Computed values

Calculations on gaseous Ti(CF3)Cl3 (name: trichloro(trifluoromethyl)titanium) with binary-encounter-Bethe (BEB) theory on Hartree-Fock orbitals with an ωB97M-V threshold (remark: not checked against measurements; Hartree-Fock's electronic state may differ from DFT's) yield a total electron impact ionisation cross-section at 12 eV of 0.0761 Å², a total electron impact ionisation cross-section at 15 eV of 0.785 Å², a total electron impact ionisation cross-section at 20 eV of 3.80 Å², a total electron impact ionisation cross-section at 30 eV of 8.71 Å², a total electron impact ionisation cross-section at 50 eV of 13.4 Å² and a total electron impact ionisation cross-section at 70 eV of 14.9 Å².

Calculations on gaseous B(tBu)Cl2 (name: (tert-butyl)dichloroborane) with binary-encounter-Bethe (BEB) theory on Hartree-Fock orbitals with an ωB97M-V threshold (remark: not checked against measurements) yield a total electron impact ionisation cross-section at 12 eV of 0.166 Å², a total electron impact ionisation cross-section at 15 eV of 1.52 Å², a total electron impact ionisation cross-section at 20 eV of 5.60 Å², a total electron impact ionisation cross-section at 30 eV of 11.7 Å², a total electron impact ionisation cross-section at 50 eV of 16.8 Å² and a total electron impact ionisation cross-section at 70 eV of 17.9 Å².

With binary-encounter-Bethe (BEB) theory on Hartree-Fock orbitals with an ωB97M-V threshold, we obtain for gaseous GeMeBr3 (name: tribromo(methyl)germane) (remark: not checked against measurements) a total electron impact ionisation cross-section at 12 eV of 0.405 Å², a total electron impact ionisation cross-section at 15 eV of 2.90 Å², a total electron impact ionisation cross-section at 20 eV of 7.28 Å², a total electron impact ionisation cross-section at 30 eV of 12.8 Å², a total electron impact ionisation cross-section at 50 eV of 16.7 Å² and a total electron impact ionisation cross-section at 70 eV of 17.1 Å².

With binary-encounter-Bethe (BEB) theory on Hartree-Fock orbitals with an ωB97M-V threshold, we obtain for gaseous BrF (name: bromine monofluoride) (remark: not checked against measurements) a total electron impact ionisation cross-section at 12 eV of 0.0616 Å², a total electron impact ionisation cross-section at 15 eV of 0.671 Å², a total electron impact ionisation cross-section at 20 eV of 1.58 Å², a total electron impact ionisation cross-section at 30 eV of 3.04 Å², a total electron impact ionisation cross-section at 50 eV of 4.33 Å² and a total electron impact ionisation cross-section at 70 eV of 4.68 Å².

Calculations on gaseous WO2(OH)2 (name: dihydroxodioxotungsten) with binary-encounter-Bethe (BEB) theory on Hartree-Fock orbitals with an ωB97M-V threshold (remark: not checked against measurements; Hartree-Fock's electronic state may differ from DFT's) yield a total electron impact ionisation cross-section at 12 eV of 0.0461 Å², a total electron impact ionisation cross-section at 15 eV of 0.375 Å², a total electron impact ionisation cross-section at 20 eV of 1.96 Å², a total electron impact ionisation cross-section at 30 eV of 4.97 Å², a total electron impact ionisation cross-section at 50 eV of 7.96 Å² and a total electron impact ionisation cross-section at 70 eV of 9.09 Å².

With binary-encounter-Bethe (BEB) theory on Hartree-Fock orbitals with an ωB97M-V threshold, we obtain for gaseous SiMe2Br2 (name: dibromodimethylsilane) (remark: not checked against measurements) a total electron impact ionisation cross-section at 12 eV of 0.483 Å², a total electron impact ionisation cross-section at 15 eV of 2.46 Å², a total electron impact ionisation cross-section at 20 eV of 6.47 Å², a total electron impact ionisation cross-section at 30 eV of 11.8 Å², a total electron impact ionisation cross-section at 50 eV of 15.7 Å² and a total electron impact ionisation cross-section at 70 eV of 16.2 Å².

Calculations on gaseous CO(OH)2 (name: carbonic acid) with binary-encounter-Bethe (BEB) theory on Hartree-Fock orbitals with an ωB97M-V threshold (remark: not checked against measurements) yield a total electron impact ionisation cross-section at 12 eV of 0.0222 Å², a total electron impact ionisation cross-section at 15 eV of 0.264 Å², a total electron impact ionisation cross-section at 20 eV of 1.04 Å², a total electron impact ionisation cross-section at 30 eV of 2.90 Å², a total electron impact ionisation cross-section at 50 eV of 4.92 Å² and a total electron impact ionisation cross-section at 70 eV of 5.73 Å².

With binary-encounter-Bethe (BEB) theory on Hartree-Fock orbitals with an ωB97M-V threshold, we obtain for gaseous CoCl2Br (name: bromodichlorocobalt) (remark: not checked against measurements; Hartree-Fock's electronic state may differ from DFT's) a total electron impact ionisation cross-section at 12 eV of 0.0787 Å², a total electron impact ionisation cross-section at 15 eV of 1.32 Å², a total electron impact ionisation cross-section at 20 eV of 4.39 Å², a total electron impact ionisation cross-section at 30 eV of 8.24 Å², a total electron impact ionisation cross-section at 50 eV of 11.4 Å² and a total electron impact ionisation cross-section at 70 eV of 12.0 Å².

Calculations on gaseous c-C4HF7 (name: heptafluorocyclobutane) with binary-encounter-Bethe (BEB) theory on Hartree-Fock orbitals with an ωB97M-V threshold (remark: not checked against measurements; its ionization threshold is unsure) yield a total electron impact ionisation cross-section at 12 eV of 0.00194 Å², a total electron impact ionisation cross-section at 15 eV of 0.165 Å², a total electron impact ionisation cross-section at 20 eV of 0.834 Å², a total electron impact ionisation cross-section at 30 eV of 4.09 Å², a total electron impact ionisation cross-section at 50 eV of 8.53 Å² and a total electron impact ionisation cross-section at 70 eV of 10.6 Å².

With binary-encounter-Bethe (BEB) theory on Hartree-Fock orbitals with an ωB97M-V threshold, we obtain for gaseous B(vinyl)Cl2 (name: dichloro(vinyl)borane) (remark: not checked against measurements) a total electron impact ionisation cross-section at 12 eV of 0.162 Å², a total electron impact ionisation cross-section at 15 eV of 1.29 Å², a total electron impact ionisation cross-section at 20 eV of 4.05 Å², a total electron impact ionisation cross-section at 30 eV of 8.09 Å², a total electron impact ionisation cross-section at 50 eV of 11.5 Å² and a total electron impact ionisation cross-section at 70 eV of 12.1 Å².

Calculations on gaseous OBr2 (name: oxygen dibromide) with binary-encounter-Bethe (BEB) theory on Hartree-Fock orbitals with an ωB97M-V threshold (remark: not checked against measurements) yield a total electron impact ionisation cross-section at 12 eV of 0.271 Å², a total electron impact ionisation cross-section at 15 eV of 1.54 Å², a total electron impact ionisation cross-section at 20 eV of 3.59 Å², a total electron impact ionisation cross-section at 30 eV of 6.33 Å², a total electron impact ionisation cross-section at 50 eV of 8.52 Å² and a total electron impact ionisation cross-section at 70 eV of 8.92 Å².

Calculations on gaseous ZrCl3(NSi2H6) (name: trichloro(disilylamido)zirconium) with binary-encounter-Bethe (BEB) theory on Hartree-Fock orbitals with an ωB97M-V threshold (remark: not checked against measurements; Hartree-Fock's electronic state may differ from DFT's) yield a total electron impact ionisation cross-section at 12 eV of 0.215 Å², a total electron impact ionisation cross-section at 15 eV of 2.08 Å², a total electron impact ionisation cross-section at 20 eV of 7.56 Å², a total electron impact ionisation cross-section at 30 eV of 14.9 Å², a total electron impact ionisation cross-section at 50 eV of 20.6 Å² and a total electron impact ionisation cross-section at 70 eV of 21.7 Å².

With binary-encounter-Bethe (BEB) theory on Hartree-Fock orbitals with an ωB97M-V threshold, we obtain for gaseous c-C2H4O (name: ethylene oxide) (remark: not checked against measurements) a total electron impact ionisation cross-section at 12 eV of 0.237 Å², a total electron impact ionisation cross-section at 15 eV of 0.768 Å², a total electron impact ionisation cross-section at 20 eV of 1.98 Å², a total electron impact ionisation cross-section at 30 eV of 4.06 Å², a total electron impact ionisation cross-section at 50 eV of 5.99 Å² and a total electron impact ionisation cross-section at 70 eV of 6.54 Å².

Calculations on gaseous tBuOH (name: tert-butanol) with binary-encounter-Bethe (BEB) theory on Hartree-Fock orbitals with an ωB97M-V threshold (remark: not checked against measurements) yield a total electron impact ionisation cross-section at 12 eV of 0.172 Å², a total electron impact ionisation cross-section at 15 eV of 0.847 Å², a total electron impact ionisation cross-section at 20 eV of 3.35 Å², a total electron impact ionisation cross-section at 30 eV of 7.43 Å², a total electron impact ionisation cross-section at 50 eV of 11.1 Å² and a total electron impact ionisation cross-section at 70 eV of 12.1 Å².

With binary-encounter-Bethe (BEB) theory on Hartree-Fock orbitals with an ωB97M-V threshold, we obtain for gaseous NiHF (name: fluorohydridonickel) (remark: not checked against measurements; its ionization threshold is unsure; Hartree-Fock's electronic state may differ from DFT's) a total electron impact ionisation cross-section at 12 eV of 0.0176 Å², a total electron impact ionisation cross-section at 15 eV of 0.295 Å², a total electron impact ionisation cross-section at 20 eV of 1.08 Å², a total electron impact ionisation cross-section at 30 eV of 2.39 Å², a total electron impact ionisation cross-section at 50 eV of 3.62 Å² and a total electron impact ionisation cross-section at 70 eV of 4.08 Å².

Calculations on gaseous SiF2Br2 (name: dibromodifluorosilane) with binary-encounter-Bethe (BEB) theory on Hartree-Fock orbitals with an ωB97M-V threshold (remark: not checked against measurements) yield a total electron impact ionisation cross-section at 12 eV of 0.0807 Å², a total electron impact ionisation cross-section at 15 eV of 1.20 Å², a total electron impact ionisation cross-section at 20 eV of 3.49 Å², a total electron impact ionisation cross-section at 30 eV of 7.03 Å², a total electron impact ionisation cross-section at 50 eV of 10.1 Å² and a total electron impact ionisation cross-section at 70 eV of 10.8 Å².